Relaxed structures from a DFT study of an ordered monolayer of the thiol C4H10S (R-SH → RS* + H*, R = butyl, H* on a surface anion) on bare monoclinic ZrO2(-111)

They can include metastable forms, forms that only their symmetry keeps from distorting, and reference structures, such as a clean host or a free molecule. Many lattices were held, and may come from another functional. Learned potentials proposed many of the starting structures, and made any amorphous part.

A slab (8 C, 20 H, 24 O, 2 S and 12 Zr atoms), relaxed in rev-vdW-DF2 with the first 12 atoms held:
66
Lattice="6.3199 3.705 0 -5.6504 3.705 0 0 0 36" pbc="T T F"
O -3.968 3.232 1
O 5.032 4.147 1.446
O -1.214 4.237 1.537
Zr -2.443 2.347 1.899
O 2.582 4.364 1.926
O 1.8 2.027 2.142
Zr 3.832 2.599 2.155
Zr 0.589 0.353 2.428
Zr 0.657 3.833 2.431
O 0.226 5.848 2.948
O -0.562 2.257 3.149
O -3.377 3.098 3.498
O 3.766 2.961 4.149
O 1.053 3.921 4.53
O 0.241 0.307 4.753
Zr -0.107 5.775 5.067
O -1.403 4.167 5.214
Zr -0.279 2.313 5.331
Zr -3.367 3.575 5.507
O -2.23 1.72 5.606
Zr 2.802 3.845 5.8
O 1.783 1.877 6.093
O 1.65 5.694 6.344
O 4.544 2.903 6.674
O -0.226 2.807 7.374
O -3.04 3.674 7.661
O 2.417 3.731 7.914
Zr 1.487 1.784 8.267
Zr 2.068 5.765 8.507
O 0.245 0.167 8.626
Zr 4.547 3.278 8.679
O -2.197 1.57 8.939
Zr -1.311 3.598 8.964
O 0.144 5.165 8.986
O -2.367 5.451 9.351
O 0.365 2.615 9.991
H 0.083 1.912 10.609
S -3.101 2.864 10.917
S 4.788 3.607 11.56
H 0.7 5.559 11.672
H 2.37 1.414 11.772
H -0.94 4.906 11.827
H 3.48 3.506 11.897
C -3.676 4.141 12.096
H -4.776 4.213 12.068
C -0.267 5.703 12.184
H -2.125 3.714 13.542
C -3.227 3.787 13.513
H 1.637 4.396 13.625
C -0.09 5.682 13.697
H -3.592 2.775 13.766
H 0.119 3.529 13.863
H 0.46 6.586 14.012
C 0.671 4.439 14.163
H -1.074 5.736 14.196
H 2.321 2.088 14.307
H 0.836 1.163 14.511
C -3.712 4.788 14.562
C 0.917 4.437 15.67
H 1.509 3.567 15.987
C -3.283 4.412 15.979
H 1.462 5.343 15.978
H -2.186 4.372 16.063
H -0.031 4.419 16.231
H -3.668 3.418 16.259
H 2 1.427 16.727
